Ti2Ta2C3 (C2/m) | r²SCAN | formation energy from the elements: -0.85 eV per atom
Ca$_{2}$Sr$_{2}$As$_{2}$O (I4/mmm) | r2SCAN+rVV10 | formation energy from the elements: -2.01 eV per atom
Nb$_{5}$C$_{4}$ (I4/m) | r²SCAN | formation energy from the elements: -0.67 eV per atom
AlMg$_{2}$AgSe$_{4}$ (I$\bar{4}$2m) | HSE06 | formation energy from the elements: -1.10 eV per atom
MnMgP$_{2}$O$_{7}$ (C2) | r2SCAN+U | formation energy from the elements: -2.67 eV per atom
Sn$_{4}$Ru (Ccce) | PBEsol | formation energy from the elements: -0.09 eV per atom
Na2Sr3P4 (P21/c) | r2SCAN+rVV10 | formation energy from the elements: -1.02 eV per atom
α-B (R$\bar{3}$m) | r²SCAN | formation energy from the elements: 0.00 eV per atom; vs measured: B (amorphous): formation enthalpy = 0.9 kcal/mol (298 K)